Calculated properties

compound & case & method & remark & result \\
\hline
CHCO* → CHC* + O* on Ru(0001) precovered with 11.8 O/nm² & lateral cell area: 1.02 nm² & r²SCAN+rVV10//rev-vdW-DF2 & not checked against measurements; an adsorbed state may be short-lived & reaction energy with each species adsorbed separately 0.57 eV \\
SiH$_{3}$N(CH$_{3}$)$_{2}$* → SiH$_{2}$N(CH$_{3}$)$_{2}$* + H* on Mo(111) & - & rev-vdW-DF2 & not checked against measurements & reaction energy with each species adsorbed separately -1.57 eV \\
a-SiO$_{2}$ with a surface OH coverage of 4.1 per nm² & reaction OH* + MeSH → SMe* + H2O (MeSH = methanethiol), slab cell with a surface area of 1.45 nm² & ωB97M-V//r²SCAN+rVV10 with a CCSD(T) cluster correction & not checked against measurements; one patch of a glass that a learned potential made; the reference surface relaxed to a lower form; the slab has a lower form & ΔE$_{r}$ for forming the adsorbed products from the non-interacting reactants 0.38 eV; ΔE, separated reactants → separated products 0.79 eV; desorption energy of the gaseous by-product 0.40 eV \\